First-principles data

1. surface reaction H2(ads) → 2 H(ads) on Rh(111) with 2.5 preadsorbed EtCp ligands per nm², 1.57 nm² surface supercell: rev-vdW-DF2 (remark: this method missed its lab check on clean surfaces' barriers; it binds differently on the clean surface; the clean surface's cell may differ in width) change in transition-state energy from the clean surface, with both energies relative to the gas 0.40 eV
2. reaction Ru(PhEt)(chd)* → Ru(cyclo[C(CHCH3)CHCHCHCHCH])(chd)* + H* on Ru(0001) precovered with 10.1 H per nm², 1.59 nm² cell, PhEt: ethylbenzene, chd: 1,3-cyclohexadiene: RPBE//rev-vdW-DF2 (remark: the search may have missed a lower arrangement of the layer) change in transition-state energy from the clean surface, with both energies relative to the gas 0.46 eV
3. surface reaction MoF6_ads → MoF5_ads + F_ads on Mo(110) with 5.3 × 10¹⁴ cm⁻² of preadsorbed CH3, 1.12 nm² surface supercell: r2SCAN+rVV10//rev-vdW-DF2 (remark: the same calculation in rev-vdW-DF2 missed its lab check on clean surfaces' barriers; the barrier may be too high, as the path starts above the reactants' lowest state; it binds differently on the clean surface; the clean surface's value is doubtful) change in transition-state energy from the clean surface, with both energies relative to the gas -0.07 eV
4. surface reaction NH3(ads) → NH2(ads) + H(ads) on Ir(111) precovered with 1.9 ethylcyclopentadienyl groups per nm², 1.61 nm² surface supercell: RPBE//rev-vdW-DF2 (remark: the clean surface's cell may differ in width) change in transition-state energy from the clean surface, with both energies relative to the gas 0.55 eV